Calculated properties

## CdI2-type I$_{2}$Mg(0001) in P$\bar{3}$m1, outermost layer I, subsurface Mg, from the bulk band edges
DFT-HSE06 results
ionization potential (IP): 6.96 eV

## tetragonal Hf$_{2}$NiRuSb$_{2}$(101) in I$\bar{4}$2d, outermost layer Ni, subsurface HfSb and Ni, from the bulk band edges
DFT-HSE06 results
ionization potential (IP): 3.99 eV

## monoclinic Ca$_{3}$Ge$_{2}$P$_{4}$(100) in P2$_{1}$/c, outermost layer Ca (out of CaGe), subsurface a half-occupied layer of P, Ge, 2 Ca, Ge (out of CaGe) and P, from the bulk band edges
DFT-HSE06 results
ionization potential (IP): 2.18 eV

## orthorhombic O$_{2}$Te(110) in Ima2, outermost layer O, subsurface Te, from the bulk band edges
DFT-r2SCAN results
ionization potential (IP): 6.44 eV

## C6H15NO8 in P21, (101) surface, ending in H (out of 3 H) over HO, H, O, 2 H (out of 3 H) and N, from the bulk band edges
DFT-HSE06 results
ionization potential (IP): 7.81 eV

## monoclinic LiN$_{4}$ReSr$_{2}$(10$\bar{2}$) in P2$_{1}$/m, outermost layer SrN (out of Sr$_{2}$N), subsurface Sr (out of Sr$_{2}$N) and N, from the bulk band edges
DFT-r2SCAN results
ionization potential (IP): 3.00 eV

## tetragonal BaLa$_{2}$MnS$_{5}$(101) in I4/mcm, outermost layer S, subsurface BaMn, from the bulk band edges
DFT-r2SCAN results
ionization potential (IP): 4.39 eV

## rhombohedral FeF3 in R-3c, (01-12) surface, ending in half a plane of F over F and Fe, from the bulk band edges
r2SCAN+U results
ionization potential (IP): 10.80 eV

## tetragonal Cu$_{2}$MgSe$_{4}$Si(103) in I$\bar{4}$2m, outermost layer Se, subsurface Si, from the bulk band edges
DFT-r2SCAN results
ionization potential (IP): 5.22 eV

## rhombohedral AlCr$_{3}$Mn$_{2}$Se$_{8}$(01$\bar{1}$2) in R$\bar{3}$m, outermost layer a half-occupied layer of Mn, subsurface 2 Se and AlCr, from the bulk band edges
DFT-r2SCAN results
ionization potential (IP): 5.48 eV

## orthorhombic CuS$_{2}$Y(100) in Pnma, outermost layer S, subsurface Y, from the bulk band edges
DFT-r2SCAN results
ionization potential (IP): 5.59 eV

## tetragonal Al$_{2}$Se$_{4}$Zn(110) in I$\bar{4}$, outermost layer a half-occupied layer of AlSe$_{2}$, subsurface ZnAlSe$_{2}$, from the bulk band edges
DFT-HSE06 results
ionization potential (IP): 7.21 eV